We ran PBEsol on Rb2CaZnF6 (space group Fm-3m, no. 225) (remark: without LO-TO splitting) and found that its highest Γ-point phonon frequency is 487 cm⁻¹.
We ran r2SCAN on Nb2CrCN2 (space group Pm, no. 6) and found that its average volume per atom is 10.1 A^3/atom.
We ran vdW-DF2 on HfAg5 (space group P4/mmm, no. 123) and found that its DOS within ~0.2 eV of E_F is 0.563 states/eV per atom.
We ran r2SCAN+SOC on Nb4VC2N3 (space group P-6m2, no. 187) and found that its DOS within ~0.2 eV of E_F is 0.479 states/eV per atom.